a-GaZnO (Ga:Zn = 1:1), O atom (bonded to 2 Ga and 1 Zn; 2.53 Å from the defect) at an O vacancy holding one H (charge -1; as H on metal; the missing O was bonded to 1 Ga and 3 Zn; nearest metals Zn at 1.7 Å, Ga at 1.7 Å, Zn at 1.8 Å, Zn at 2.1 Å and Zn at 3.7 Å) | DFT (r2SCAN) (remark: not checked against measurements; a learned potential made the glass; it may ionize in a larger cell; metals trap two of the electrons; without the cell's charged background, about 0.2 eV higher per unit of positive charge; with the core hole its sign may differ) | initial-state contribution to the O 1s binding energy shift from the average over O atoms in the defect-free film: -0.55 eV | initial-state ΔBE(O 1s) vs. the same atom without the defect: 0.18 eV